Calculated properties

Ir(111) with a quarter monolayer of O adsorbed at fcc hollows in a (2×2) pattern, surface Ir atom (bonded to 9 Ir, and to Cl of the adsorbate; 1.2 Å below the adsorbate-free surface's top heavy atom; one of 2 alike) beside intact adsorbed TaCl5, coverage 0.98 × 10¹⁴ cm⁻² / RPBE ΔSCF on r²SCAN+rVV10 geometries (remark: its lab check passed, but had no case like this; at best metastable, as a reacted form is lower; a bond of the surface opens) / Ir 4f7/2 binding energy (referenced to the Fermi level, calibrated to one measured line) 60.50 eV / iridium 4f7/2 core-electron binding energy shift (ΔCEBE) from the same level in the substrate -0.31 eV